AlN (aluminum nitride), Ge at the Al position paired with the N self-interstitial, charge -1, spin 1/2, about Cs symmetry, nucleus: N with 3 Al at 1.83 to 1.91 Å and 1 Ge at 2.03 Å, 2.03 Å from the atom with the most spin by DD-PBE0 on HSE06 geometries (remark: this charge is never the stable one) => isotropic ¹⁴N hyperfine coupling a 40.9 MHz, axial ¹⁴N hyperfine coupling b (A∥ = a + 2b) 7.24 MHz, quadrupole coupling eQVzz/h of ¹⁴N 1.62 MHz, net spin on the atom (in its Voronoi cell) 0.145 electrons
TaN in Fm-3m, free-standing 0.64 nm thick (111) film, 5 atomic layers, both faces Ta-terminated, 300 K, current along [10-1] by PBEsol + non-self-consistent spin-orbit coupling on rescaled r2SCAN geometries (remark: not checked against measurements) => ballistic conductance per width (Fermi level shifted by -0.2 eV) 4.75 G₀/nm, ballistic conductance per width (Fermi level shifted by -0.1 eV) 4.36 G₀/nm, ballistic conductance per width (Fermi level shifted by +0.1 eV) 6.58 G₀/nm, ballistic conductance per width (Fermi level shifted by +0.2 eV) 7.41 G₀/nm
Mo (molybdenum) in Im-3m, no. 229, cleavage fracture on a (100) plane decorated with Ag_Mo substitutional defects, Ag areal density 2.52 nm⁻², i.e. 1 per 4 in-plane primitive cells, uncharged cell, interlayer spacing 1.58 Å at the cut by r2SCAN+rVV10 on r2SCAN geometries (remark: the same calculation in r2SCAN missed its lab check; r2SCAN probably overstates the clean faces' magnetism) => change in the relaxed work of separation per Ag atom (its segregation energy from the crystal to the new surface, negative if it embrittles) -2.82 eV, relative change in the relaxed work of separation (from the pure crystal's) -15.2 %
CH3 on Co/Si-terminated CoSi(100) + 1.3 iPr-amd/nm² precoverage, 1.56 nm² cell, iPr-amd: N,N'-diisopropylacetamidinate by RPBE//rev-vdW-DF2 (remark: the same calculation in rev-vdW-DF2 missed its lab check on clean surfaces) => adsorption energy (negative if bound) -1.47 eV
α-alumina, N at the O position paired with N at the O position, charge +1, C1 symmetry, local vibrational mode: the only one, mainly a stretch of N-N by r2SCAN (remark: its lab check passed, but had no case like this) => isotope shift of the harmonic wavenumber (¹⁵N in place of ¹⁴N at both of the defect's N) -30.3 cm-1
m-hafnium oxide, C at the O position paired with Ca at the Hf position, +2 charge state, on the oxygen site with 3 hafnium neighbors between 2.04 and 2.14 Å by r2SCAN (remark: such values missed their lab check) => initial-state O 1s binding-energy shift from the perfect crystal (one atom 4.7 Å from the defect's centre) 0.67 eV
pristine MgO(100), N atom (bonded to 2 C and Si, and to Mg of the surface; one of 2 alike) of intact adsorbed SiH2(NEt2)2, surface coverage 0.57 nm⁻² by r2SCAN on r2SCAN+rVV10 geometries => Bader charge of N (ground state) -1.51 e, Bader charge of N (with the core hole, counting its charge) -1.33 e, adsorbate's gain of Bader electrons with the core hole (which overstates the charge transfer) 0.14
amorphous oxide of Ga and Zn in the atomic ratio 2:1, O atom (bonded to 3 Ga; 3.95 Å from the defect) at interstitial H (charge -1; as H on metal; nearest metals Ga at 1.7 Å, Zn at 1.8 Å, Ga at 2.2 Å, Zn at 3.0 Å and Ga at 3.1 Å) by r2SCAN (remark: such values missed their lab check; a learned potential made the glass; usually not the lowest form at this charge) => quadrupole coupling C_Q of ¹⁷O 3.71 MHz, field-gradient asymmetry η 0.29